First-principles data

DFT-r2SCAN gives W2Cr3Fe (No. 38) (at the lattice parameters of W2Cr3Mo) (remark: doubtful) a lowest ω_opt(Γ) (< 0 if imaginary) of 115.3 1/cm.